Simulation summary

## MgO (space group Fm-3m), Hf on Mg's site, charge 0, spin 1, about C2h symmetry, nucleus: Mg with 6 O at 2.07 to 2.11 Å, 3.05 Å from the atom with the most spin, mean of 2 alike
HSE06 results
remark: the isotropic part lacks core polarization
principal ²⁵Mg hyperfine value (smallest in size): -2.40 MHz
principal ²⁵Mg hyperfine value (middle in size): -2.44 MHz
principal ²⁵Mg hyperfine value (largest in size): -2.73 MHz

## amorphous SiO2 surface with 4.1 OH groups per nm², band of the rock of CH3 bonded to C (mixed with the C-C stretch of CH3 bonded to C; 2 modes per cell) at the reacting site before the step O-H* + O-Ru(EtCp)* → (O)2Ru* + EtCpH (earlier: Ru(EtCp)(dmpd) binds at O-H and loses dmpd as Hdmpd; dmpd = 2,4-dimethylpentadienyl), 1.5 nm² cell
GGA-PBEsol results
remark: not checked against measurements; one small patch, and a learned potential made the glass; rough, from few k-points
infrared intensity (per cell, summed over both in-plane directions): 4.7 km/mol

## rhombohedral lanthanum aluminate (space group R-3c), vacancy-hafnium pair (V_O–Hf_Al), in its lowest form at each charge
DD-r2SCAN results
remark: rough, as the host's stress is far from linear; not checked against measurements
relaxation volume (charge -1, Fermi level at the valence band top): 13.5 Å³
relaxation volume (charge -1, Fermi level at the conduction band bottom): 14.8 Å³

## β-Si3N4 (space group P63/m), Si on N's site next to Ti on Si's site, in its lowest form at each charge
HSE06 results
remark: not checked against measurements
relaxation volume (charge 0): 4.8 Å³